Computed values

Calculations on Zr$_{7}$PS$_{12}$ [R$\bar{3}$, #148] with r2SCAN meta-GGA yield an electronic DOS at the Fermi energy of 0.28 per eV per atom.

With r2SCAN meta-GGA, we obtain for Gd2Ir2O7 [Fd-3m] an electronic DOS at the Fermi energy of 0.26 per eV per atom.

With r2SCAN meta-GGA, we obtain for Ta$_{2}$WMn [Pmma, #51] an electronic DOS at the Fermi energy of 0.51 per eV per atom.

With r2SCAN meta-GGA, we obtain for CaAg6Au6 [Immm] an electronic DOS at the Fermi energy of 0.28 per eV per atom.

With r2SCAN meta-GGA, we obtain for Rh$_{3}$Pt$_{4}$ [Immm, #71] an electronic DOS at the Fermi energy of 1.54 per eV per atom.

Calculations on LaTiGe [I4/mmm] with r2SCAN meta-GGA yield an electronic DOS at the Fermi energy of 0.48 per eV per atom.

Calculations on Nb2CoPd [P4/mmm] with r2SCAN meta-GGA yield an electronic DOS at the Fermi energy of 0.67 per eV per atom.

With r2SCAN meta-GGA, we obtain for NiPd$_{3}$Cu$_{6}$ [P2$_{1}$/m, #11] an electronic DOS at the Fermi energy of 0.30 per eV per atom.